PBEsol predicts that Ga3AlB2N6 in Cm (at 8 GPa) has a cell volume per atom of 9.0 Å³/atom.
PBEsol predicts that Mo (molybdenum) has a density of states within about 0.2 eV of the Fermi energy of 0.622 states/eV per atom, an average Fermi velocity of 7.971 10⁵ m/s, a Voigt–Reuss–Hill shear modulus of 124.7 GPa, a Young's modulus E in the Hill approximation of 326.0 GPa, a C11 of 493.5 GPa and a C12 of 175.0 GPa. Experimentally, it has a shear modulus of 119.49 GPa (298 K), a Young's modulus of 329 GPa (bcc), a C11 of 463.7 GPa (single crystal, 273 K) and a C12 of 176 GPa (single crystal, 293 K, ultrasonic).
PET-OMat-S (machine-learned potential) gives rhombohedral ordered ZnTe₀.₅Se₀.₅ in R-3m a Voigt–Reuss–Hill shear modulus of 29.32 GPa, a Young's modulus E in the Hill approximation of 76.74 GPa, a νH of 0.309, a vL (polycrystal) of 4.055 km s⁻¹, an isotropic aggregate VS of 2.132 km s⁻¹ and an elastic Debye temperature θD of 254.4 K.
PBEsol predicts that HfNb2Mo3N6 in P-6m2 (P-6m2 order with 17% unlike pairs) has a cell volume per atom of 10.3 Å³/atom.
PET-OMAD-S (machine-learned potential) predicts that trigonal SrAlSnH in P3m1 has a cell volume per atom of 21.4 Å³/atom.
r2SCAN gives Nb2Mo4Co7 in R3m a density of states within about 0.4 eV of the Fermi energy of 1.011 states/eV per atom, a DOS spin polarization near EF of -20.23 % and a largest local spin magnetic moment μ_spin of 1.914 μB.
rSCAN gives ZrTiSe4 in P-4m2 a calculated bandgap energy of 0.26 eV.
LDA predicts that YAlO3 in R-3 has a ΔHf of -3.62 eV/atom. In experiments on YAlO3 (perovskite, Pnma), the formation enthalpy is -1813.4 kJ/mol (298 K).
PBE gives tetragonal LaGdV₂O₆ in P4/mmm (remark: not the ground state) a cell volume per atom of 11.6 Å³/atom.
r2SCAN predicts that tetragonal K₂PdCl₄ (potassium tetrachloropalladate) in P4/mmm has an a-axis lattice constant of 7.061 Å, a unit-cell parameter c of 4.080 Å, a crystallographic density Dx of 2.664 g/cm³, an avg. NN distance rNN of 2.578 Å, a minimum first-shell distance around K of 3.229 Å and a first-shell K bond distance (max.) of 3.229 Å. In experiments on it, a = 7.054, c = 4.108 Å (tetragonal) and the density is 2.67 g/cm³ (flotation).
GFN1-xTB (tight binding) predicts that trigonal TiMoS₃Se in P3m1 (remark: doubtful: it relaxed to a cell whose proportions differ from the given one's by over 8%) has a C33 of 78.97 GPa, a C44 of 3.46 GPa and a νH of 0.354.
PET-OMat-S (machine-learned potential) gives TaNbCN in R3m a cell volume per atom of 11.2 Å³/atom.